Calculated properties

We ran LC-ωPBE-D3(BJ)/SMD//B3LYP-D4 on the aqueous reaction SiF2(OSiH3)2 + NH2OH → SiF2(ONH2)(OSiH3) + SiH3(OH) (undissociated molecules at 1 mol/L in pure water, no explicit solvent) (remark: checked against only a few measurements) and found that its G(products) − G(reactants) at 25 °C is 27.2 kJ/mol.
When SiHF(SiH$_{3}$)$_{2}$ + H$_{2}$O → SiHF(OH)(SiH$_{3}$) + SiH$_{4}$ (in water) (1 molar in pure water, molecules treated as undissociated, explicit solvent omitted) is calculated with ωB97M-V/SMD//B3LYP-D4 (remark: checked against only a few measurements), the G(products) − G(reactants) at 25 °C is -112.5 kJ/mol and the electronic reaction energy ΔE is -98.6 kJ/mol.